Simulation summary

formula & system & functional & remark & shortest bond length Al-Ru [Å] & longest bond length Al-Ru [Å] & shortest bond length Al-Al [Å] & longest bond length Al-Al [Å] & bond length Al-Cl (to the adsorbate) [Å] \\
\hline
bare RuAl (110) substrate & surface Al atom (bonded to 6 Ru and 3 Al, and to Cl of the adsorbate; level with the adsorbate-free surface's top heavy atom; one of 2 alike) beside reacted SiMe2Cl2 (split into C2H6Si (on Ru) and 2 × Cl (on Al and Ru)), θ = 1.00 nm⁻² & r2SCAN+rVV10 & other products may be lower & 2.53 & 2.66 & 2.91 & 2.99 & 2.44 \\